compound & case & method & remark & result \\
\hline
acetylacetone (enol) adsorbed on AlN(0001), with OH on three in four of the top Al atoms and H2O on the rest & adsorbed without dissociation, 1.00/nm² & rev-vdW-DF2//r2SCAN+rVV10 & not checked against measurements; the slab has an unscreened polarization field; the surface is metastable, as it has a lower form & E_slab+ads − E_slab − E_ads,free -0.58 eV \\
Mo((CH3)3CN)2(N(CH3)2)2 adsorbed on Mo(110) precovered with 9.1 CO per nm² & lateral cell area: 1.75 nm² & RPBE//rev-vdW-DF2 & the same calculation in rev-vdW-DF2 missed its lab check on clean surfaces & chemisorption or physisorption energy (negative if bound) 1.94 eV \\